{"compound": "SiH₃N(CH₃)₂* → N(CH₃)₂* + SiH₃* on Si-terminated NiSi₂(111)", "method": "harmonic transition-state theory on RPBE//rev-vdW-DF2", "remark": "only an estimate, as no saddle converged; the reactant is unbound in this method, so this means little", "lg(k_fwd/s⁻¹) at 200 °C": 9.2, "lg(k_fwd/s⁻¹) at 300 °C": 9.8, "lg(k_fwd/s⁻¹) at 400 °C": 10.2}
{"compound": "the reaction MoCl5* → MoCl4* + Cl* on Mo(110) precovered with 14.3 Zn per nm²", "system": "1.12 nm² cell", "method": "harmonic transition-state theory on optB88-vdW//rev-vdW-DF2", "remark": "the same calculation in rev-vdW-DF2 missed its lab check on clean surfaces' barriers; may be too fast, as any rise to the separated fragments isn't counted", "lg(k_fwd/s⁻¹) at 200 °C": 11.3, "lg(k_fwd/s⁻¹) at 300 °C": 11.5, "lg(k_fwd/s⁻¹) at 400 °C": 11.7, "log10 of the fraction of gas-phase collisions with the surface that lead to reaction at 300 °C": 0.0}
{"compound": "reaction Ru(hfac)2(CO)* → Ru(hfac)(CO)* + hfac* on Ru(0001)", "system": "hfac: hexafluoroacetylacetonate", "method": "harmonic transition-state theory on r2SCAN+rVV10//rev-vdW-DF2", "remark": "the same calculation in rev-vdW-DF2 missed its lab check on barriers; the saddle has no imaginary mode on a rigid slab", "lg(k_fwd/s⁻¹) at 200 °C": 1.7, "lg(k_fwd/s⁻¹) at 300 °C": 3.8, "lg(k_fwd/s⁻¹) at 400 °C": 5.2, "log₁₀(k_−1/s⁻¹), reverse step, per site with θ = 1 for each reacting adsorbate, T = 300 °C": 3.7}
{"compound": "CH₃CHCHC_ads → CH₂CHCHC_ads + H_ads on aluminum-terminated theta-phase CuAl₂(001)", "method": "harmonic transition-state theory on rev-vdW-DF2", "remark": "this method missed its lab check on barriers", "lg(k_fwd/s⁻¹) at 200 °C": 1.3, "lg(k_fwd/s⁻¹) at 300 °C": 3.4, "lg(k_fwd/s⁻¹) at 400 °C": 4.9, "log₁₀(k_−1/s⁻¹), reverse step, per site with θ = 1 for each reacting adsorbate, T = 300 °C": 4.7}
{"compound": "BH₂F* → BH₂* + F* on Rh(211)", "method": "harmonic transition-state theory on r2SCAN+rVV10//rev-vdW-DF2", "remark": "the same calculation in rev-vdW-DF2 missed its lab check on barriers; only an estimate, as no saddle converged; the slab's lower magnetic state isn't used", "lg(k_fwd/s⁻¹) at 200 °C": -9.6, "lg(k_fwd/s⁻¹) at 300 °C": -5.6, "lg(k_fwd/s⁻¹) at 400 °C": -2.8, "log₁₀(k_−1/s⁻¹), reverse step, per site with θ = 1 for each reacting adsorbate, T = 300 °C": -2.2, "log10 of the fraction of gas-phase collisions with the surface that lead to reaction at 300 °C": -0.5}
{"compound": "surface reaction Mo(NH)(CO)₄(ads) → Mo(CO)₄(ads) + NH(ads) on Mo/N-terminated β-Mo₂N(001)", "method": "harmonic transition-state theory on optB88-vdW//rev-vdW-DF2", "remark": "the same calculation in rev-vdW-DF2 missed its lab check on barriers", "lg(k_fwd/s⁻¹) at 200 °C": 7.3, "lg(k_fwd/s⁻¹) at 300 °C": 8.3, "lg(k_fwd/s⁻¹) at 400 °C": 9.1}
{"compound": "reaction between adsorbed cyclopentadienyl and an adsorbed oxygen atom on iridium (111) giving cyclo[CCHCHCHCH] and OH (both adsorbed)", "method": "harmonic transition-state theory on r2SCAN+rVV10//rev-vdW-DF2", "remark": "the same calculation in rev-vdW-DF2 missed its lab check on barriers", "log₁₀(k_1/s⁻¹), forward step, per site with θ = 1 for each adsorbed reactant, T = 200 °C": -4.5, "log₁₀(k_1/s⁻¹), forward step, per site with θ = 1 for each adsorbed reactant, T = 300 °C": -1.3, "log₁₀(k_1/s⁻¹), forward step, per site with θ = 1 for each adsorbed reactant, T = 400 °C": 0.9, "log₁₀(k_−1/s⁻¹), reverse step, per site with θ = 1 for each reacting adsorbate, T = 300 °C": 5.5}
{"compound": "CHCHCHCCCH* → CHCHCHCC* + CH* on hex. MoSi₂(10-11) (Si-term.)", "method": "harmonic transition-state theory on r2SCAN+rVV10//rev-vdW-DF2", "remark": "the same calculation in rev-vdW-DF2 missed its lab check on barriers", "lg(k_fwd/s⁻¹) at 200 °C": -2.4, "lg(k_fwd/s⁻¹) at 300 °C": 0.3, "lg(k_fwd/s⁻¹) at 400 °C": 2.3, "log₁₀(k_−1/s⁻¹), reverse step, per site with θ = 1 for each reacting adsorbate, T = 300 °C": -3.4}
{"compound": "reaction between surface-bound RhCl(PF₃)₂ and Al that leaves Rh(PF₃)₂ and AlCl adsorbed on a RhAl(110) surface terminated by both aluminum and rhodium", "method": "harmonic transition-state theory on rev-vdW-DF2", "remark": "this method missed its lab check on barriers", "log₁₀(k_1/s⁻¹), forward step, per site with θ = 1 for each adsorbed reactant, T = 200 °C": 11.2, "log₁₀(k_1/s⁻¹), forward step, per site with θ = 1 for each adsorbed reactant, T = 300 °C": 11.4, "log₁₀(k_1/s⁻¹), forward step, per site with θ = 1 for each adsorbed reactant, T = 400 °C": 11.7, "log₁₀(k_−1/s⁻¹), reverse step, per site with θ = 1 for each reacting adsorbate, T = 300 °C": -3.1}
{"compound": "IrCl(CO)₃(ad) + H(ad) → Ir(CO)₃(ad) + HCl(ad) on IrSi(011) (Si termination, b < a < c)", "method": "harmonic transition-state theory on r2SCAN+rVV10//rev-vdW-DF2", "remark": "the same calculation in rev-vdW-DF2 missed its lab check on barriers; the barrier may be too low, as DFT didn't follow the whole path; a much lower path may exist", "log₁₀(k_1/s⁻¹), forward step, per site with θ = 1 for each adsorbed reactant, T = 200 °C": -2.2, "log₁₀(k_1/s⁻¹), forward step, per site with θ = 1 for each adsorbed reactant, T = 300 °C": 0.5, "log₁₀(k_1/s⁻¹), forward step, per site with θ = 1 for each adsorbed reactant, T = 400 °C": 2.5, "log₁₀(k_−1/s⁻¹), reverse step, per site with θ = 1 for each reacting adsorbate, T = 300 °C": 5.9}
{"compound": "the reaction CH2NH* → CHNH* + H* on Al/Sc-terminated Al3Sc(111)", "method": "harmonic transition-state theory on optB88-vdW//rev-vdW-DF2", "remark": "the same calculation in rev-vdW-DF2 missed its lab check on barriers", "lg(k_fwd/s⁻¹) at 200 °C": 7.0, "lg(k_fwd/s⁻¹) at 300 °C": 8.0, "lg(k_fwd/s⁻¹) at 400 °C": 8.7, "log₁₀(k_−1/s⁻¹), reverse step, per site with θ = 1 for each reacting adsorbate, T = 300 °C": 8.1, "log10 of the fraction of gas-phase collisions with the surface that lead to reaction at 300 °C": 0.0}
{"compound": "*SiBr₂Cl₂ → *SiBrCl₂ + *Br on NbSi₂(10-12) (Si-terminated)", "method": "harmonic transition-state theory on rev-vdW-DF2", "remark": "this method missed its lab check on barriers", "lg(k_fwd/s⁻¹) at 200 °C": 9.4, "lg(k_fwd/s⁻¹) at 300 °C": 10.0, "lg(k_fwd/s⁻¹) at 400 °C": 10.4, "log₁₀(k_−1/s⁻¹), reverse step, per site with θ = 1 for each reacting adsorbate, T = 300 °C": -3.1, "log10 of the fraction of gas-phase collisions with the surface that lead to reaction at 300 °C": -3.3}